| compound | space group | case | theory | remark | result |
|---|---|---|---|---|---|
| V3MoS5Se3 | P3m1 | - | PBEsol+DMFT | - | largest local d moment surviving at long times in the paramagnet 0.518 Bohr magnetons; max. instantaneous d moment 1.837 Bohr magnetons; quasiparticle mass renormalisation 1.506 |
| L12 Fe₃Pt | Pm3̄m, No. 221 | +3% biaxial strain in the (111) plane, other dimensions held | PBEsol+DMFT | - | largest local d moment surviving at long times in the paramagnet 2.539 Bohr magnetons; max. instantaneous d moment 2.788 Bohr magnetons |
| A15 Mo₃Al | - | - | PBEsol+DMFT | - | largest local d moment surviving at long times in the paramagnet 0.000 Bohr magnetons; max. instantaneous d moment 1.755 Bohr magnetons; quasiparticle mass renormalisation 1.103 |
| S1 Sb1 V2 | R3m, No. 160 | - | PBEsol+DMFT | - | largest local d moment surviving at long times in the paramagnet 0.883 Bohr magnetons; max. instantaneous d moment 2.125 Bohr magnetons; quasiparticle mass renormalisation 1.824 |
| La1 Pd3 Si1 | P4mm, No. 99 | - | PBEsol+DMFT | - | largest local d moment surviving at long times in the paramagnet 0.020 Bohr magnetons; max. instantaneous d moment 0.720 Bohr magnetons; quasiparticle mass renormalisation 1.014 |
| MgMn6Se5Te2 | R3m | - | PBEsol+DMFT | not the ground state | largest local d moment surviving at long times in the paramagnet 4.831 Bohr magnetons; max. instantaneous d moment 4.848 Bohr magnetons |
| Pd1 Pt1 Sb2 | P3̄m1, No. 164 | - | PBEsol+DMFT | - | largest local d moment surviving at long times in the paramagnet 0.018 Bohr magnetons; max. instantaneous d moment 0.713 Bohr magnetons; quasiparticle mass renormalisation 1.010 |
| Ni8 Sn1 | I4/mmm, No. 139 | +3% biaxial strain in the (001) plane, other dimensions held | PBEsol+DMFT | - | largest local d moment surviving at long times in the paramagnet 0.288 Bohr magnetons; max. instantaneous d moment 1.033 Bohr magnetons; quasiparticle mass renormalisation 2.198 |